Simulation summary

At the r2SCAN meta-GGA level, melt-quenched amorphous SiO2-La2O3-Al2O3 (25.5 mol% La2O3 and 8.7 mol% Al2O3, balance SiO2) (remark: a learned potential made the glass) shows a per-atom formation energy of -3.284 eV per atom. According to r2SCAN meta-GGA, melt-quenched amorphous Al2O3-SiO2-Ta2O5 (46.2 mol% SiO2 and 3.8 mol% Ta2O5, balance Al2O3) (remark: a learned potential made the glass) has a per-atom formation energy of -3.028 eV per atom. At the r2SCAN meta-GGA level, amorphous Al44Si40Ta16 oxynitride with 16% N (remark: a learned potential made the glass) shows a per-atom formation energy of -2.642 eV per atom. According to r2SCAN+D3, melt-quenched amorphous Se61Ge16Sb12Ga11 (remark: a learned potential made the glass) has a per-atom formation energy of -0.299 eV per atom. At the r2SCAN+D3 level, amorphous Sb20Ge17Te54.8S8.2 (remark: a learned potential made the glass) shows a per-atom formation energy of -0.015 eV per atom. According to r2SCAN meta-GGA, melt-quenched amorphous Ta2O5/Al2O3-doped SiO2 (14.7 mol% Ta2O5 and 2.9 mol% Al2O3) (remark: a learned potential made the glass) has a per-atom formation energy of -2.923 eV per atom. At the r2SCAN meta-GGA level, melt-quenched amorphous MgO-doped SiO2 (8 mol% MgO) (remark: a learned potential made the glass) shows a per-atom formation energy of -2.905 eV per atom. According to r2SCAN meta-GGA, melt-quenched amorphous Si0.84Ti0.1Sc0.06O1.69N0.19 (remark: a learned potential made the glass) has a per-atom formation energy of -2.739 eV per atom. At the r2SCAN meta-GGA level, melt-quenched amorphous Al2O3-SiO2-Y2O3 (34.5 mol% Al2O3 and 9.4 mol% Y2O3, balance SiO2) (remark: a learned potential made the glass) shows a per-atom formation energy of -3.126 eV per atom. At the r2SCAN meta-GGA level, melt-quenched amorphous Ta0.45Si0.41Mg0.14O1.2N0.59 (remark: a learned potential made the glass) shows a per-atom formation energy of -2.235 eV per atom. According to r2SCAN meta-GGA, melt-quenched amorphous Al2O3/Sc2O3-doped SiO2 (18.9 mol% Al2O3 and 3 mol% Sc2O3) (remark: a learned potential made the glass) has a per-atom formation energy of -2.990 eV per atom. According to r2SCAN meta-GGA, amorphous Si45Y39Ta16 oxynitride with 25% N (remark: a learned potential made the glass) has a per-atom formation energy of -2.757 eV per atom. At the r2SCAN meta-GGA level, melt-quenched amorphous Si0.66Al0.34O1.07N0.5 (remark: a learned potential made the glass) shows a per-atom formation energy of -2.296 eV per atom.